First-principles data

A Si atom (in Cl5Si2; bonded to 2 Cl and Si, and to 2 O of the surface) of the adsorbed product of the step O-H* + Si2Cl6 → O-Si(SiCl3)Cl2* + HCl (SiCl3 = trichlorosilyl) on In2O3(111) (bixbyite, hydroxylated, bridging OH: 3.4 nm⁻²) (adsorbate coverage of 0.56 per nm²) was studied in HSE06 ΔSCF on r²SCAN+rVV10 geometries (remark: its lab check passed, but had no case like this; the product may have lower forms), where its BE(Si 2p3/2) relative to E_vac of the surface prior to adsorption (single-line experimental calibration) equals 106.71 eV. a single Ti adatom on Cu(110) was studied in transition-state theory on PBEsol with r²SCAN+rVV10's prefactor (remark: the same calculation in r2SCAN+rVV10 missed its lab check on barriers; the adatom is metastable, as it's lower once it enters or rearranges the surface; the prefactor is assumed, and may be tenfold off; only a scale, as the barrier is under 3 kT), where its atomic exchange rate per path, adatom with surface atom, at 400 °C equals 1.4e+11 s⁻¹. Within optB88-vdW on rev-vdW-DF2 geometries, an ordered monolayer of the thiol C11H22S (R-SH → RS* + H*, R = undec-10-enyl, H* on a surface anion) on bare rutile SnO2(110) (remark: this kind of calculation missed its lab check; sensitive to the slab's thickness) is found to have a grafting density σ with minimum energy per molecule (σ = 2.33, 3.11 or 4.66) of 2.33 molecules/nm². dissociative attachment of an electron to an isolated BCl3(py) molecule to give BCl2(py) and an atomic chlorine anion (py: pyridine) was studied in CCSD(T)//ωB97X-D3(BJ) (remark: not checked against measurements), where its thermodynamic threshold energy at 0 K equals 0.21 eV. the reaction Al(C2H5)3* → Al(C2H5)2* + C2H5* on Al/Rh-terminated RhAl(110) precovered with 4.0 C2H5 per nm² (1.01 nm² cell) was studied in RPBE//rev-vdW-DF2 (remark: it may split as it lands; the barrier may be too high, as the path starts above the reactants' lowest state; the layer rearranges into a higher form than its reference, and a lower one may exist; the saddle is mainly another motion than the bond's breaking; the reactant is unbound in this method, so this means little), where its Ea from the adsorbed reactant equals 0.84 eV. Within ωB97M-V//ωB97X-D3(BJ), the gas-phase dissociation SbCl3(thf)⁻ (in loosely held pieces) → SbCl2(thf) + Cl⁻ (thf: tetrahydrofuran) (remark: not checked against measurements) is found to have a dissociation energy (T = 0 K) of 1.56 eV. Within PBEsol on rescaled r²SCAN geometries, mode I cleavage on (001) in tetragonal silica (P4_2/mnm) (rutile phase, mixed Si/O termination on both faces, cut through a 1.33 Å interlayer gap) (remark: not checked against measurements; may depend on the slab's thickness) is found to have a Griffith work of fracture after relaxation in a 1×1 in-plane cell (both fracture surfaces together) of 5.75 J/m^2. Within optB86b-vdW on r²SCAN geometries, Rh migration by the vacancy mechanism in MoC (P-6m2) (on C's site, paired with a vacancy of C) (remark: not checked against measurements; the host rearranges differently round the pair and the lone vacancy) is found to have a vacancy–solute binding energy, positive for attraction of 1.08 eV.